DFT results

With PET-OMat-S (machine-learned potential), we obtain for Fe₈WMoTi₂ (space group P3m1, trigonal) (remark: without LO-TO splitting) a top optical phonon of 373 cm⁻¹.
Calculations on NbFeSb (space group F-43m) with DFT-PBEsol (remark: without LO-TO splitting) yield a top optical phonon of 271 cm⁻¹.
With PET-OMat-S (machine-learned potential), we obtain for CeZr (space group R-3m) (remark: without LO-TO splitting) a top optical phonon of 122 cm⁻¹.
Calculations on TiNb2TaSi4 (space group Pmm2) with PET-MAD-S 1.6 (machine-learned potential) (remark: without LO-TO splitting) yield a top optical phonon of 419 cm⁻¹.